vanadium adatom on gold (111)
functional: r²SCAN+rVV10
distance to the nearest Au atom (at its lowest site): 2.61 Å
height above the clean surface's outermost atom (at its lowest site): 1.96 Å
Bader charge (at its lowest site): 0.98 e
magnitude of its Hirshfeld spin moment (at its lowest site): 3.22 μB
energy in the hcp hollow less that in the fcc hollow: 0.011 eV